Computed values

[PBE] La4N3H3 (P2/m, No. 10), (100) facet, slab thickness = 18.0 Å: E_vac − E_VBM = 3.47 eV
[PBE] PbSnSTe (R3m, No. 160), (11-20) facet, slab thickness = 4.4 Å: E_vac − E_VBM = 4.71 eV
[rVV10] 2H-WTe2, two-dimensional structure, 2 ML: E_vac − E_VBM = 4.79 eV
[HSE06@PBE] wurtzite AlN (P63mc, No. 186), (11-20) facet, slab thickness = 9.4 Å: E_vac − E_VBM = 6.76 eV; vs experiment: AlN (P63mc): ionisation energy = 9.5 eV (air-exposed epitaxial film, unchanged after sputter and anneal, synchrotron ARUPS)
[PBE+D3(BJ)] ordered MgI0.75Br1.25, two-dimensional structure: E_vac − E_VBM = 6.30 eV
[r²SCAN+D3(BJ)] ordered Sn0.75Ge0.25S2 (P2/m, No. 10), two-dimensional structure, 1 ML: E_vac − E_VBM = 6.93 eV
[HSE06@PBE] B2O3 (R-3c, No. 167), two-dimensional structure, 4 ML: E_vac − E_VBM = 8.71 eV
[LDA+U] TiGeO4 (I41/a, No. 88), (001) facet, slab thickness = 7.7 Å: E_vac − E_VBM = 7.97 eV
[LDA] HfZrS2Se2 (Cm, No. 8), two-dimensional structure, 2 ML (remark: doubtful): E_vac − E_VBM = 5.95 eV
[LDA] ordered In0.5Al0.5N (R3m, No. 160), (11-20) facet, slab thickness = 8.3 Å: E_vac − E_VBM = 5.36 eV
[LDA] WSeTe (R3m), sheet, 1 layer (remark: doubtful): E_vac − E_VBM = 4.69 eV
[PBEsol] ordered SnS0.5Se0.5 (R-3m, No. 166), (11-20) facet, slab thickness = 4.1 Å: E_vac − E_VBM = 4.86 eV
[PBE] lanthanum scandium indium oxide (La2ScInO6) (P21/c, No. 14), (010) facet, slab thickness = 8.6 Å: E_vac − E_VBM = 5.42 eV
[HSE06@PBE] Al4GeO8 (C2/m), (001) surface, 22.8 Å film: E_vac − E_VBM = 7.94 eV
[WC] Zn4Se2TeS (I-42m, No. 121), (100) facet, slab thickness = 14.2 Å: E_vac − E_VBM = 4.66 eV
[PBE] Al3B2P5 (Imm2, No. 44), (100) facet, slab thickness = 5.4 Å: E_vac − E_VBM = 5.29 eV